Simulation summary

compound & symmetry & system & functional & remark & result \\
\hline
substitutional Sb at the Σ9 (221)[1-10] symmetric tilt grain boundary of fcc Cu & - & one Sb atom per 0.39 nm² of GB area, tension normal to the GB at 0 K, lateral lattice parameters fixed, 80-site bicrystal, minimum width 5.1 Å, GB spacing 12 Å & r2SCAN meta-GGA & - & mean lateral stress at the highest normal stress, tension positive 8.0 GPa; shear traction on the boundary plane at the peak normal stress 0.0 GPa \\
reaction Ni(iPr-dad)2(g) + SiCl4(g) + 8 H2(g) → NiSi(s) + 4 CH3CHCH2(g) + 2 C2H4(g) + 4 HCl(g) + 4 NH3(g) & - & iPr-dad: 1,4-diisopropyl-1,4-diazabutadiene & ωB97M(2) with measured sublimation enthalpies and rev-vdW-DF2's formation energy of the solid & the same calculation in ωB97M-V missed its lab check & ΔH_298K for the reaction 2.00 eV \\
F-covered AlN(10-10) at a coverage of 4.3 F atoms/nm², starting from the clean surface & - & 0.93 nm^2 surface supercell & r²SCAN+rVV10 & a rebuilt layer, which a real surface needn't reach & broken back-bond count per simulation cell 4 \\
Si(001)/SiO2/Hf0.5Zr0.5O2 stack & - & O atom (bonded to 3 Si at 1.75 to 1.86 Å; 4.3 Å from the defect's centre; 0.1 Å into the amorphous SiO2 from the Si/SiO2 interface at the channel's lower face) at an O vacancy (charge +2; 1.7 Å into the amorphous SiO2 from the SiO2/Hf0.5Zr0.5O2 interface nearest the channel's lower face) in a stack & PBEsol ΔSCF on HSE06 geometries & atoms' shifts narrowly missed their lab check; one small model of the interface & O 1s core-level shift relative to the mean binding energy inside the defect-free amorphous SiO2 on the channel's upper face 0.97 eV; initial-state (ground-state) contribution to the O 1s CLS vs. the mean line in defect-free amorphous SiO2 on the upper face of the channel 2.17 eV; relaxation (final-state) component of the O 1s BE shift with respect to the mean line in the undefected amorphous SiO2 on the channel's upper face -1.20 eV \\
beta-Si3N4 & P6_3/m, hexagonal & Ti–Mg defect pair (Ti_Si–Mg_Si), μ_tot(q = +1) = 1 μB, μ_tot(q = 0) = 0 μB & HISS & - & offset ΔQ of the potential energy curve minima for charge states +1 and 0 1.20 amu^½ Å; largest atomic displacement between the +1 and 0 charge states 0.13 Å \\
Ti & P63/mmc & close-packed steps (A and B in turn) on the (0001) surface, unreconstructed, one layer high, from the vicinal (01-19) surface with terraces 11.3 Å wide, with two sorts of step in turn, for the Ti atom with 11 neighbours within 3.41 Å & GGA-PBEsol & - & outward relaxation perpendicular to the vicinal surface relative to the bulk-terminated position -0.17 Å; mean bond-length relaxation (d − d_bulk)/d_bulk -2.1 %; εd − EF (occupied states only) -1.25 eV \\
Hf_1 on Rh(110) & - & - & r²SCAN+rVV10 & this method missed its lab check on metal adatoms; the adatom is metastable, as it's lower once it enters or rearranges the surface; the slab's magnetism may be an artefact & adatom adsorption energy, E_ads = E(slab+atom) − E(slab) − E(atom) -8.383 eV \\
water-solvated [Ce(C2H5O7P2)(H2O)6] complex & - & dodecahedral, doublet, ligand bound by 2 phosphoryl O, protonated at alcohol O and phosphoryl O; ligand, in any protonation state: 1-hydroxyethane-1,1-diphosphonate & B3LYP-D4/C-PCM with no outer waters & - & minimum Ce–O(phosphoryl) bond distance 2.346 Å; longest bond from Ce to a ligand phosphoryl O 2.382 Å; d_min(Ce–OH2) 2.615 Å; greatest cerium–oxygen bond length to an aqua ligand 2.643 Å \\
interstitial O near the interface of SiO2 on Si0.75Ge0.25(001) strained to Si & - & 8.5 Å into the Si0.75Ge0.25 from interface 1, bonded to 2 Si at charge 0 & HISS & one site in one model; shallow levels aren't counted & sole stable charge state within the Si0.75Ge0.25 band gap 0.00 e \\
reaction Cu(hfac)(vtms)* + H* → Cu(vtms)* + Hhfac* on Al/Cu-terminated θ-CuAl2(101) & - & Hhfac: hexafluoroacetylacetone (enol), hfac: hexafluoroacetylacetonate, vtms: vinyltrimethylsilane, SiC5H12 & rev-vdW-DF2 & this method puts whole depositions too far uphill & ΔE of reaction with adsorbates at infinite separation -0.34 eV \\
MgO & - & Hf dopant on a Mg site, μ_tot(q = +2) = 0 μB, μ_tot(q = +1) = 1 μB & DD-r²SCAN & such values missed their lab check & Eem for electron capture at q = +2 (vertical, if radiative) 0.62 eV; vertical photoionisation energy for electron release from charge state +1 3.36 eV; vertical optical emission energy, defect to valence band, charge +1 before capture 5.26 eV; vertical photoionization energy for hole emission from charge state +2 8.00 eV \\
elementary step AlH(CH3)2* → Al(CH3)2* + H* on the Al termination of Al3Ti(110) at 15.0 nm⁻² F precoverage & - & cell cross-section 1.4 nm^2 & harmonic transition-state theory on optB88-vdW//rev-vdW-DF2 & the same calculation in rev-vdW-DF2 missed its lab check on clean surfaces' barriers; the surface itself rearranges; the layer has a lower arrangement that the search missed; the saddle has no imaginary mode on a rigid slab; may include a further rebuilding of the surface & 300 °C reverse rate constant per site at unit coverages, log10(k/s⁻¹) -0.2 \\
amorphous mixed oxide of indium, gallium and zinc in the atomic proportions 1:4:1 & - & O atom (bonded to 2 Ga and 1 Zn; 3.06 Å from the defect) at an O vacancy holding one H (charge -1; as H on metal; the missing O was bonded to 3 Ga; nearest metals Ga at 1.6 Å, Ga at 1.7 Å, Ga at 2.1 Å, Ga at 3.4 Å and Ga at 3.5 Å) & LAK on r²SCAN geometries & such values missed their lab check; a learned potential made the glass; metals trap two of the electrons, and in HSE06 such forms are almost never as stable as charge +1 & NQCC C_Q for ¹⁷O 5.93 MHz \\
amorphous In-Zn oxide (In:Zn = 1:5) & - & Zn atom (bonded to 4 O; 2.43 Å from the defect) at interstitial H (charge +1; as a hydroxyl; nearest metals Zn at 2.3 Å, Zn at 2.4 Å, In at 2.5 Å, In at 2.7 Å and Zn at 2.9 Å) & HSE06 on r²SCAN geometries & such values missed their lab check; a learned potential made the glass & C_Q (e²qQ/h) of ⁶⁷Zn -18.0 MHz \\
m-HfO2 & - & vacancy–Ca defect pair (V_O–Ca_Hf), 3-fold Hf-coordinated O site, mean distance 2.08 Å, total magnetic moment 0 μB for q = +2 and 1 μB for q = +1, metastable configuration for q = +1 & HSE06 hybrid DFT & one charge is never the lowest (negative U) & double donor level (+2/+1) above Ev 3.91 eV; double donor level (+2/+1) below Ec 1.81 eV \\
non-crystalline Ga-Zn oxide of metal composition Ga:Zn = 1:1 & - & O atom (bonded to 3 Ga; 3.84 Å from the defect) at interstitial H (charge -1; as H on metal; nearest metals Zn at 1.7 Å, Ga at 1.8 Å, Zn at 3.1 Å, Zn at 3.2 Å and Ga at 3.2 Å) & HSE06 on r²SCAN geometries & such values missed their lab check; a learned potential made the glass; usually not the lowest form at this charge & NQCC C_Q for ¹⁷O 5.36 MHz \\
MoS2, 6 layers, stacking AbA BcB AbA BcB CaC AbA & - & site order: bottom to top, uppercase = anion & rev-vdW-DF2 with spin-orbit coupling & not checked against measurements & theoretical band gap 0.86 eV \\
corundum (Al2O3) & - & Ca dopant on an Al site, charge 0, spin 1/2, about C1 symmetry, nucleus: O with 4 Al at 1.87 to 2.15 Å and 1 O at 2.12 Å, 2.12 Å from the atom with the most spin & r²SCAN on HSE06 geometries & in a test radical the isotropic part was over 25% off the all-electron value & isotropic ¹⁷O hyperfine constant A_iso -76.0 MHz; uniaxial hyperfine constant b of the oxygen-17 nucleus (A∥ = a + 2b) -68.2 MHz \\
in-diffusion of F at Si/Ti-terminated C54-TiSi2(131) & - & axes a < b < c, the most weakly bound atom of an adsorbed layer of 9.5 F atoms/nm² (7 per cell), with the others left on the surface, from its most stable site up to 2.15 Å deep to that 2.15 to 4.3 Å deep & BEEF-vdW on rescaled rev-vdW-DF2 geometries & not checked against measurements; metastable, as a structure with a displaced host atom lies over 1 eV lower; the saddle leads to a state with a displaced host atom; not the effective barrier, as the route passes a lower minimum that would trap the atom & energy of the saddle point relative to the starting site, without zero-point energy 1.01 eV \\
amorphous In-Ga oxide (In:Ga = 1:2) & - & hydroxyl's O at interstitial H (charge +1) & r²SCAN with half a core hole & such values missed their lab check; a learned potential made the glass; some sites aren't minima in HSE06; some sites include a lasting rearrangement of the glass & centroid of the O K-edge X-ray absorption spectrum between 528 and 548 eV, broadened by 1 eV, aligned to the experimental peak of ZnO and averaged over the 7 sites where O is coordinated by 2 Ga 540.52 eV; mean O K-edge absorption centroid energy of the 7 O atoms bonded to 2 In and 1 Ga (window 528–548 eV, broadening 1 eV, energy scale calibrated to the measured peak of ZnO) 540.22 eV; mean O K-edge absorption centroid energy of the 10 O atoms bonded to 1 In and 1 Ga (window 528–548 eV, broadening 1 eV, energy scale calibrated to the measured peak of ZnO) 540.22 eV; mean O K-edge absorption centroid energy of the 4 O atoms bonded to 1 In and 2 Ga (window 528–548 eV, broadening 1 eV, energy scale calibrated to the measured peak of ZnO) 540.49 eV; ΔE_onset at the O K absorption edge (same atom, with defect minus without), mean over 32 sites 1.88 eV; minimum signed shift among 32 sites of the O K-edge NEXAFS onset from that of the same atom in the defect-free cell 0.81 eV \\
non-crystalline In-Ga oxide of metal composition In:Ga = 1:5 & - & O atom (bonded to 3 Ga; 3.23 Å from the defect) at an O vacancy (charge +2; the missing O was bonded to 1 In and 2 Ga; nearest metals Ga at 2.1 Å, In at 2.3 Å, Ga at 3.1 Å, Ga at 3.5 Å and In at 3.6 Å) & LAK on r²SCAN geometries & such values missed their lab check; a learned potential made the glass & NQCC C_Q for ¹⁷O 4.80 MHz \\
InP & - & Ge dopant on a P site, μ_tot(q = 0) = 1 μB, μ_tot(q = -1) = 0 μB & DD-r²SCAN & from an extrapolated curve; such barriers missed their lab check, and real ones can be far lower & Eb (Marcus), electron capture, q = 0 1.53 eV; classical thermal barrier for hole capture from the 1D configuration-coordinate model, starting charge state -1 0.07 eV; Marcus activation energy for hole capture by the defect in charge state -1 0.03 eV \\
cubic Y2O3 & Ia-3 & interstitial Al, in the lowest form on its migration path & r2SCAN meta-GGA & a rival form or path lies close; not checked against measurements & relaxation volume at charge +1, Fermi level at the top of the valence band 9.3 Å3; V_rel (q = +1, EF = CBM) 13.7 Å3 \\
IrAl & Pm-3m, cubic & vacancy-assisted Ti migration, substitutional on the Al site, paired with V_Al & r2SCAN meta-GGA & this method missed its lab check; the ideal crystal is unstable in this method & Q at fixed vacancy concentration 3.43 eV \\
amorphous SiO2 with 4.1 OH per nm² & - & band of the bend of OH bonded to Si (mixed with the motion of the slab's own bonds; the 3rd highest in wavenumber of 3 such; one mode per cell) at the reacting site before the step O-H* + SiMe3(NMe2) → O-SiMe2(NMe2)* + CH4, 1.5 nm² cell & r²SCAN+rVV10 & one small patch, and a learned potential made the glass; less sure, as it couples to atoms that were held & share of the assigned vibration in the band 69 % \\
an O vacancy with added H near the interface of amorphous ZrO2 on amorphous Al2O3 & - & 0.6 Å into the amorphous ZrO2 from interface 1 & HSE06 hybrid DFT & one site in one model; the passivant doesn't stay bonded at the defect; its depth differs with its charge & total spin moment in charge state +3 0.00 Bohr magnetons; d_min of the H atom (bond to O, q = +3) 0.967 Å; Q(H) from IAO analysis, charge state +3 0.36 e \\
gaseous W(CO)5(N2) & - & name: pentacarbonyl(dinitrogen)tungsten & binary-encounter-Bethe (BEB) theory on G0W0 levels//ωB97X-D3(BJ) & not checked against measurements & σ_max (total electron-impact ionization) 24.0 Å²; electron impact energy at maximum σ_ion 86 eV \\
vacant O site with 2 of the surrounding O atoms replaced by 2 N near the SiO2/InGaZnO4 interface (both amorphous, model 2) & - & 0.5 Å deep in a-InGaZnO4, measured from interface 2 & TASK & one site in one model; the glass itself may hold the carrier; involves a charge at which two N have bonded as N2 or its anion; the defect moves or rebonds away from this site; an unsure charge correction; the same calculation in HSE06 missed its lab check & +6/+5 trap level above the valence band edge of amorphous InGaZnO4 0.78 eV \\
*CH2N(CH2)CH2CH2N → *CH2CH2N(CH2)CH2 + *N on Ni2Al3(10-11) (Al-terminated) & - & - & rev-vdW-DF2 & not checked against measurements & ΔE of reaction with adsorbates at infinite separation -0.74 eV \\
rhombohedral LaAlO3 & - & vanadium dopant on an Al site, μ_tot(q = +2) = 0 μB, μ_tot(q = +1) = 1 μB & r²SCAN + one-dimensional multiphonon theory with HSE06 coupling & depends on where the coupling is taken; such values missed their lab check badly, and real capture can be far faster & direct non-radiative multiphonon capture cross-section for holes at 300 K, defect initially in charge state +1 1.7e-20 cm² \\
clean Ni(111) single-crystal surface & - & ordered monolayer of the carboxylic acid C5H10O2 (R-COOH → RCOO* + ½ H2, R = butyl), surface density 4.81 molecules per nm², 1 in each cell & rev-vdW-DF2 & this kind of calculation missed its lab check; such tilts were far too large & inclination of the molecular tails to the surface normal 37 degrees \\
4H-SiC & - & Ti–Cl defect pair (Ti_Si–Cl_C), 4H polytype, charge -1, spin 1, on the quasi-cubic site of C and the quasi-cubic site of Si, about Cs symmetry, nucleus: Si with 4 C at 1.82 to 1.94 Å, 2.69 Å from the atom with the most spin, mean of 2 alike & PBEsol on HSE06 geometries & the isotropic part lacks core polarization & ²⁹Si isotropic hyperfine coupling constant -13.1 MHz; A_dip(²⁹Si) (A∥ = A_iso + 2A_dip) -0.22 MHz \\